Computed values

| compound | symmetry | system | method | result | lab value |
|---|---|---|---|---|---|
| CaB6 | Pm-3m | (111) slab | r2SCAN meta-GGA | work function 4.7 eV | CaB6 (Pm-3m): work function = 2.86 eV (Richardson constant 2.6 A/cm2K2) |
| CrSi2-type TaGe2 | - | - | r2SCAN meta-GGA | D_calc 11.26 g/cm³; decomposition energy (negative if stable) 26 meV per atom; cohesive energy Ec 5.44 eV per atom; density of states at the Fermi level 0.39 per eV per atom | density = 11.392 g/cm³ (CrSi2 type, X-ray density) |
| Rb3BiO3 | P2_13 | - | the study of doping limits (r²SCAN+rVV10, against HSE06's band edges) | n-type doping limit (E_CBM − EF) 0.58 eV | - |
| Zn4In3Ge4Te12 | P3m1 | - | r²SCAN+rVV10 | magnetic moment 0.0 μB per atom | - |
| Cs3Na2Ti8O18 | Pm | - | r2SCAN meta-GGA | volume per atom 15 A^3/atom | - |
| Y3Ru4Si4 | I4/mmm | - | r2SCAN meta-GGA | D_calc 6.59 g/cm³; decomposition energy (negative if stable) 4 meV per atom; cohesive energy Ec 6.03 eV per atom; density of states at the Fermi level 0.49 per eV per atom | - |
| Zr15WO9N16 | R3 | - | DFT (PBEsol) | decomposition energy (negative if stable) 52 meV per atom | - |
| LiMg2Al9Sb8Te4 | I222 | (010) surface | r²SCAN+rVV10 | surface energy 0.7 J m⁻² | - |